Calculated properties

r2SCAN predicts that the neodymium manganese germanide NdMn2Ge2 (I4/mmm) (remark: 4f moments left out) has a net magnetic moment of 0.0 μB per atom. When it is measured, the saturation moment per atom is 1.2 μB (ThCr2Si2 type, powder, 4.2 K, at 20 kOe, Faraday method).
r2SCAN predicts that Rb2CaF4 (I4/mmm) has a net magnetic moment of 0.0 μB per atom.
r2SCAN gives Hf4Se (I-42d) a net magnetic moment of 0.0 μB per atom.
r²SCANh predicts that HgGaSbTe (R3m) has a net magnetic moment of 0.0 μB per atom.
r2SCAN gives RuBe4Cd3Sn8P16 (I-4) a net magnetic moment of 0.0 μB per atom.
r²SCAN+rVV10 gives the sodium praseodymium telluride NaPr3Te4 (Pm-3m) (remark: 4f moments left out) a net magnetic moment of 0.0 μB per atom.
r²SCAN+rVV10 gives ilmenite CdTiO3 (R-3) a net magnetic moment of 0.0 μB per atom.
r²SCAN+rVV10 gives the lutetium niobium germanide LuNbGe (P4/nmm) (remark: the magnetic order is undecided) a net magnetic moment of 0.2 μB per atom.
r²SCAN+rVV10 gives HfGe2Te4 (R-3m) a net magnetic moment of 0.0 μB per atom.
r²SCAN+rVV10 gives the cobalt tantalum telluride Co2TaTe2 (Pnma) a net magnetic moment of 0.0 μB per atom.
r2SCAN predicts that the palladium indium germanide Pd5InGe (P4/mmm) has a net magnetic moment of 0.0 μB per atom.
HSEsol gives InAl31Ge16Te16 (P2) a net magnetic moment of 0.0 μB per atom.
r²SCAN+rVV10 gives the thallium lead beryllium fluoride Tl2PbBe2F8 (R-3m) a net magnetic moment of 0.0 μB per atom.
optB86b-vdW predicts that (SF6)(SeF6)11 (P-3) has a net magnetic moment of 0.0 μB per atom.
r²SCAN+rVV10 gives KCd(CO3)F (P-6c2) a net magnetic moment of 0.0 μB per atom.
r²SCAN+rVV10 predicts that the cobalt iron selenide Co2FeSe4 (C2/m) has a net magnetic moment of 0.0 μB per atom.
r2SCAN gives Cr3S4-type FeTi2S4 (C2/m) a net magnetic moment of 0.0 μB per atom.
r²SCAN0 predicts that the hafnium tin osmium fluoride Hf7Sn8OsF48 (I4/mmm) (remark: the magnetic order is undecided) has a net magnetic moment of 0.0 μB per atom.
r²SCAN+rVV10 predicts that the strontium niobium oxide SrNbO3 (Pnma) has a net magnetic moment of 0.0 μB per atom.
r2SCAN gives TiSb (Fm-3m) a net magnetic moment of 0.0 μB per atom.
r²SCAN+rVV10 predicts that the Ti-In compound TiIn (P4/mmm) has a net magnetic moment of 0.0 μB per atom.
r²SCAN+rVV10 predicts that the magnesium ruthenium boride MgRuB (P6222) has a net magnetic moment of 0.0 μB per atom.
r2SCAN gives NiAl15Ge16O48 (C2) a net magnetic moment of 0.0 μB per atom.
r2SCAN gives Mg8CrIr7F48 (R-3) (remark: the magnetic order is undecided) a net magnetic moment of 0.1 μB per atom.